Computed values

LaZnSiSb (P1, #1) by r2SCAN+rVV10 -> net magnetization 0.00 μ_B/atom
K2MgMn2P2F2 (I4/mmm, #139) by r2SCAN -> net magnetization 0.00 μ_B/atom
Pd3SnO5 (C2/c, #15) by r2SCAN+rVV10 -> net magnetization 0.00 μ_B/atom
Al4As2Se3 (P42/mcm) by r2SCAN+rVV10 -> net magnetization 0.00 μ_B/atom
MgMn7H6 (Fm-3m, #225) by r2SCAN -> net magnetization 0.00 μ_B/atom
ZnHfMoO6 (P21/c, #14) by r2SCAN -> net magnetization 0.00 μ_B/atom
TiV8 (P-3m1, #164) by PBEsol -> net magnetization 0.00 μ_B/atom
La4Zn5P (Cmcm, #63) by r2SCAN (remark: the magnetic order is undecided) -> net magnetization 0.20 μ_B/atom